First-principles data

compound & case & functional & remark & ΔG of the reactant complex vs. separated reactants (25 °C) [kJ/mol] & free energy of intermediate 1 (adduct) at 25 °C with respect to the separated reactants [kJ/mol] & G(INT2) − G(separated reactants) at 25 °C (bond broken, new group on the center) [kJ/mol] & Gibbs free energy of TS3 (Si–O bond formation with H transfer) relative to the separated reactants at 25 °C [kJ/mol] & product-complex free energy at 25 °C, referenced to the free reactants [kJ/mol] \\
\hline
cleavage of the Si–Si bond in the Si cluster model SiH(SiH₃)₂-SiH₃ by aqueous F⁻ & associative pathway, 3 additional explicit waters, etchant concentration 1 mol/L & DLPNO-CCSD(T)/CBS//B3LYP-D4 plus ωB97M-V/SMD solvation & this method missed its lab check & 35.1 & 68.6 & 118.6 & 126.1 & -0.3 \\